Nb2Mg2Se7 in C2/m | DFT-LDA | volume 26.7 Å³/atom
PtPd2 in I4/mmm | DFT (PBEsol) (remark: without LO-TO splitting) | top optical phonon 204 cm-1
Cu2AgFrSe2 in C2/m | DFT (PBEsol) | mean electronic relative permittivity 5.544 | long-wavelength refractive index (mean over directions) 2.355
Lu4SnN2S in P-6m2 | PET-MAD-S 1.6 (machine-learned potential) | bulk modulus 114 GPa
ordered In0.6Ga0.4As in R3m | HSE06 hybrid DFT | calculated smallest direct gap 0.423 eV
Al2PtRu in P4/mmm | DFT (PBEsol) | calculated band gap 0.00 eV
CdBaOSe in P63mc | HSE06 hybrid DFT | calculated smallest direct gap 2.632 eV
Cu2Ni3Y in P6/mmm | r2SCAN meta-GGA | density of states within about 0.2 eV of the Fermi level 0.651 states/eV per atom
TiCdSeO6 in P312 | mTASK (remark: doubtful) | hole mass (harmonic mean over directions) 1.860 m_e
In4PAsSb2 in Pmm2 | mTASK | hole mass (harmonic mean over directions) 0.078 m_e
ZnAuTa2 in P4/mmm | PET-OMat-S (machine-learned potential) | shear modulus (Hill average) 67.99 GPa | Young's modulus (Hill average) 179.7 GPa | elastic constant C11 261.8 GPa | elastic constant C12 111.2 GPa | elastic constant C13 130.7 GPa | elastic constant C33 241.3 GPa
Ir2RuW in I-4m2, lattice fixed to that of WRuNi2 | r2SCAN meta-GGA | density of states within about 0.2 eV of the Fermi level 0.575 states/eV per atom | mean Fermi velocity 5.953 10⁵ m/s